{"compound": "Ag2CdSiTe2Se2", "space_group": "C2", "method": "HSE06", "calculated direct band gap [eV]": 1.33}
{"compound": "HfZrO4", "space_group": "P-1", "method": "HSE06", "calculated direct band gap [eV]": 5.44}
{"compound": "AcMnO3", "space_group": "Pm-3m", "method": "r2SCAN+rVV10", "volume per atom [Å³ per atom]": 12}
{"compound": "RuAs3O7", "space_group": "Cmcm, no. 63", "method": "r2SCAN+rVV10", "ΔE_f [eV per atom]": -1.1}
{"compound": "SnZrO3", "space_group": "R-3, no. 148", "system": "Co interstitial (Co_{i})", "method": "the study of a defect (r2SCAN+rVV10, against HSE06's band edges)", "formation energy of the defect with the Fermi level at mid-gap, under growth conditions that favour it [eV]": 1.94, "energy to form the interstitial from its elemental reservoir at a mid-gap Fermi level [eV]": 1.94}
{"compound": "W31In", "space_group": "Fm-3m", "method": "r2SCAN", "net spin moment [μB per atom]": 0.0}
{"compound": "ScNbN2", "space_group": "P63/mmc", "system": "ion: Cu, by: interstitial, directions: 1", "method": "HSE06 (on a learned potential's structures, which DFT didn't relax again where its forces were small, with any size correction from that potential's own relaxations, and in HSE06's lattice)", "HSE06-calculated migration energy E_m of Cu_i along the easiest route [eV]": 1.26}
{"compound": "Y3SiN2", "space_group": "P6_3/mmc, no. 194", "system": "(10-10) facet", "method": "PBEsol", "surface energy [J/m2]": 1.1}